DFT results

HSE06-D3//r2SCAN+rVV10 run on Zr(NEtMe)4 adsorbed on α-quartz SiO2(0001) with 9.7 geminal silanols per nm², associative (non-dissociative) adsorption at 0.70 nm⁻² (remark: the same calculation in r2SCAN+rVV10 missed its lab check; at best metastable, as a reacted form is lower in r2SCAN+rVV10) finished: E_slab+ads − E_slab − E_ads,free = -0.84 eV